Simulation summary

compound; space group; theory; result; experimental value
MnN2S2; P-1, No. 2; r²SCAN+rVV10 shifted to the HSE06 gap; "refractive index (589 nm, 34° from c) 2.62; refractive index at 589 nm for light polarized at 30° to a 2.73; 589 nm refractive index along an indicatrix axis inclined at 6° to b 3.54"; -
Rb7O2Cl3; I4/mmm, No. 139; r²SCAN+rVV10 shifted to the HSE06 gap; "RI at 589 nm (polarization ⊥ c) 1.59; refractive index for 589 nm light polarised parallel to the c-axis 1.75"; -
potassium nickel oxide (K3NiO2); P42/mnm, No. 136; r²SCAN shifted to the HSE06 gap; "RI at 589 nm (polarization ⊥ c) 1.80; refractive index for 589 nm light polarised parallel to the c-axis 1.73"; -
lithium copper hafnium selenide (Li3CuHf2Se6); C2/m, No. 12; r²SCAN shifted to the HSE06 gap; "refractive index along c* at a wavelength of 589 nm 2.95; refractive index along the a axis at 589 nm 4.19; refractive index along the b axis at 589 nm 4.45"; -
barium chromium oxide (Ba3CrO5); I4/mcm, No. 140; r²SCAN+U shifted to the HSE06 gap; "RI at 589 nm (polarization ⊥ c) 1.99; refractive index for 589 nm light polarised parallel to the c-axis 2.03"; -
NbZnLaBaO6; P1, No. 1; r²SCAN shifted to the HSE06 gap; "refractive index (589 nm, 28° from c) 2.16; 589 nm refractive index along an indicatrix axis inclined at 15° to b 2.17; refractive index at 589 nm for light polarized at 24° to a 2.19"; -
CdI2-type ZrSe2; -; r²SCAN+rVV10 shifted to the HSE06 gap; "RI at 589 nm (polarization ⊥ c) 4.85; refractive index for 589 nm light polarised parallel to the c-axis 4.02"; -
strontium cadmium zirconium sulfide (Sr2CdZrS5); Cmc21, No. 36; r²SCAN shifted to the HSE06 gap; "refractive index along the a axis at 589 nm 2.83; refractive index along the b axis at 589 nm 2.69; refractive index for 589 nm light polarised parallel to the c-axis 2.58"; -
LuSe2Br2; P-1; r²SCAN+rVV10 shifted to the HSE06 gap; "589 nm refractive index along an indicatrix axis inclined at 33° to b 2.39; refractive index at 589 nm for light polarized at 5° to a 2.60; refractive index (589 nm, 24° from c) 3.27"; -
sodium lead yttrium chloride (NaPbYCl6); P-31c, No. 163; r²SCAN shifted to the HSE06 gap with spin–orbit coupling; "RI at 589 nm (polarization ⊥ c) 1.90; refractive index for 589 nm light polarised parallel to the c-axis 1.89"; -
rubidium sodium gold oxide (RbNa2AuO2); Pnnm, No. 58; r²SCAN shifted to the HSE06 gap; "refractive index along the a axis at 589 nm 1.94; refractive index along the b axis at 589 nm 2.00; refractive index for 589 nm light polarised parallel to the c-axis 1.87"; -
NaLa(SO4)2·H2O; P3121, No. 152; r²SCAN shifted to the HSE06 gap; "RI at 589 nm (polarization ⊥ c) 1.57; refractive index for 589 nm light polarised parallel to the c-axis 1.60"; refractive index 1.564 (single crystal, at 589 nm, in the basal plane), refractive index 1.586 (single crystal, at 589 nm, along c)
bismuth nickel palladium oxide (Bi2NiPdO6); P21/c, No. 14; r²SCAN+U shifted to the HSE06 gap; "refractive index n for 589 nm light polarised almost normal to the a–b plane 3.33; refractive index along the b axis at 589 nm 3.45; refractive index at 589 nm for light polarized at 6° to a 3.71"; -
CaZnMn(AsO4)2(OH)·H2O; P1, No. 1; r²SCAN+U shifted to the HSE06 gap; "index of refraction at 589 nm for light polarized almost perpendicular to the ac-plane 1.76; refractive index at 589 nm for light polarized at 24° to a 1.83; refractive index (589 nm, 30° from c) 1.91"; -
PaGeO4Cl; C2/m, No. 12; r²SCAN shifted to the HSE06 gap; "refractive index along the b axis at 589 nm 1.96; refractive index for 589 nm light polarised parallel to the c-axis 2.02; refractive index n at 589 nm for polarisation normal to (100) 2.09"; -
magnesium gallium arsenide (Mg3GaAs3); Pnma, No. 62; r²SCAN shifted to the HSE06 gap; "refractive index along the a axis at 589 nm 4.61; refractive index along the b axis at 589 nm 4.12; refractive index for 589 nm light polarised parallel to the c-axis 4.82"; -
strontium vanadium molybdenum oxide (Sr2VMoO6); Cmme, No. 67; r²SCAN+U shifted to the HSE06 gap; "refractive index along the a axis at 589 nm 0.64; refractive index along the b axis at 589 nm 2.79; refractive index for 589 nm light polarised parallel to the c-axis 0.77"; -
Na2CaVO(PO4)2; Pnma; r²SCAN+U shifted to the HSE06 gap; "refractive index along the a axis at 589 nm 1.71; refractive index along the b axis at 589 nm 1.68; refractive index for 589 nm light polarised parallel to the c-axis 1.77"; -
Er2Na2B2TeO10; P21/c, No. 14; r²SCAN shifted to the HSE06 gap; "refractive index (589 nm, 7° from c) 1.76; refractive index along the b axis at 589 nm 1.77; refractive index nearly perpendicular to (100) at a wavelength of 589 nm 1.78"; -
churchite-(Y) (YPO4·2H2O); -; r²SCAN+rVV10 shifted to the HSE06 gap; "refractive index at 589 nm for light polarized at 51° to a 1.63; refractive index along the b axis at 589 nm 1.64; refractive index (589 nm, 25° from c) 1.66"; -
AlMoO(PO4)2; P4/ncc; r²SCAN+U shifted to the HSE06 gap; "RI at 589 nm (polarization ⊥ c) 1.75; refractive index for 589 nm light polarised parallel to the c-axis 1.82"; -
potassium samarium telluride (KSmTe2); R-3m, No. 166; r²SCAN+rVV10 shifted to the HSE06 gap; "RI at 589 nm (polarization ⊥ c) 2.92; refractive index for 589 nm light polarised parallel to the c-axis 2.59"; -
PdRb2I3F; Amm2, No. 38; r²SCAN+rVV10 shifted to the HSE06 gap; "refractive index along the a axis at 589 nm 1.80; refractive index along the b axis at 589 nm 2.61; refractive index for 589 nm light polarised parallel to the c-axis 2.23"; -
Na2CeNpS4; P2/m; r²SCAN shifted to the HSE06 gap; "refractive index along c* at a wavelength of 589 nm 2.19; 589 nm refractive index along an indicatrix axis inclined at 23° to b 2.54; refractive index at 589 nm for light polarized at 23° to a 2.64"; -
Ga2Cu2Se7Cl8; C2/c, No. 15; r²SCAN+rVV10 shifted to the HSE06 gap; "refractive index along the b axis at 589 nm 2.15; refractive index for 589 nm light polarised parallel to the c-axis 2.19; refractive index n at 589 nm for polarisation normal to (100) 2.39"; -
bismuth indium sulfide (Bi2In4S9); P-3c1, No. 165; r²SCAN shifted to the HSE06 gap with spin–orbit coupling; "RI at 589 nm (polarization ⊥ c) 3.82; refractive index for 589 nm light polarised parallel to the c-axis 3.93"; -
C3H4AgN3; Pna21, No. 33; r²SCAN+rVV10 shifted to the HSE06 gap; "refractive index along the a axis at 589 nm 1.88; refractive index along the b axis at 589 nm 1.90; refractive index for 589 nm light polarised parallel to the c-axis 1.69"; -
GdLaH2Cl4; P-6m2, No. 187; r²SCAN+rVV10 shifted to the HSE06 gap; "RI at 589 nm (polarization ⊥ c) 1.96; refractive index for 589 nm light polarised parallel to the c-axis 1.83"; -
Li4ZnN6H12; C2221, No. 20; r²SCAN shifted to the HSE06 gap; "refractive index along the a axis at 589 nm 1.62; refractive index along the b axis at 589 nm 1.68; refractive index for 589 nm light polarised parallel to the c-axis 1.62"; -
PdReCl6; C2/m; r²SCAN+rVV10 shifted to the HSE06 gap; "589 nm refractive index along an indicatrix axis inclined at 10° to b 2.06; refractive index at 589 nm for light polarized at 22° to a 2.23; refractive index (589 nm, 12° from c) 2.56"; -
Na2TbDyTe4; P2/m; r²SCAN+rVV10 shifted to the HSE06 gap; "refractive index along c* at a wavelength of 589 nm 2.75; refractive index along the b axis at 589 nm 3.08; refractive index along the a axis at 589 nm 3.08"; -
T′-phase CuSm2O4; -; r²SCAN shifted to the HSE06 gap; "RI at 589 nm (polarization ⊥ c) 2.59; refractive index for 589 nm light polarised parallel to the c-axis 1.97"; -